First-principles data

Task: estimate the r2SCAN result for a Sb_Si center in hexagonal Ta2Co3Si (#194) (1 in 6).
Answer: ΔE_sub 2.16 eV

Q: What does r2SCAN give for monoclinic ordered SnSi0.5Ge2.5C (#8)?
A: The formation energy per atom is 0.48 eV/atom.

Task: estimate the optB86b-vdW result for a V_Sn^{0} center (site 1 of 3) in triclinic TiSn3S5Se3 (#1) (24-atom cell, from the pure elements) (remark: doubtful: it includes the strain energy of another functional's geometry).
Answer: ΔE_f 2.88 eV

Task: estimate the PBEsol result for the (100) surface of Mg5S4Se (I4/mmm) (3.7 Å film).
Answer: computed E_gap 1.68 eV

Task: estimate the r2SCAN result for a (11-20)-oriented rhombohedral Nb2CSb surface (#166) (8.2 Å film).
Answer: density of states within about 0.2 eV of the Fermi energy 0.703 states/eV per atom

Task: estimate the PBEsol result for WNiP (P-62m).
Answer: formation energy per atom -0.46 eV/atom

Q: What does MS-PBEl give for Pt9Zn2Sn (P4/mmm)?
A: The density of states within about 0.4 eV of the Fermi energy is 0.665 states/eV per atom.

Q: What does r2SCAN+rVV10 give for a (10-10)-oriented hexagonal Y2Fe3Al surface (#194) (13.4 Å film)?
A: The net spin moment is 1.07 μ_B/atom.

Q: What does r2SCAN give for a (110)-oriented cubic Au2Al surface (#225) (17.0 Å film)?
A: The work function is 4.63 eV.

Q: What does r2SCAN give for monoclinic ordered Mg0.4Zn0.6S0.2Se0.8 (#8)?
A: The formation energy per atom is -1.12 eV/atom.

Task: estimate the AM05+U result for a Ca_Gd center in cubic Laves phase GdNi2 (25% Ca).
Answer: density of states within about 0.4 eV of the Fermi energy 0.731 states/eV per atom, spin polarization around the Fermi energy 9.97 %, net spin magnetic moment per cell 21.09 Bohr magnetons and largest local magnetic moment (spin contribution) 6.958 Bohr magnetons

Task: estimate the BEEF-vdW result for cubic Co21B6Sn2 (#225).
Answer: density of states within about 0.4 eV of the Fermi energy 1.124 states/eV per atom, spin polarization around the Fermi energy -45.90 % and largest local magnetic moment (spin contribution) 1.741 Bohr magnetons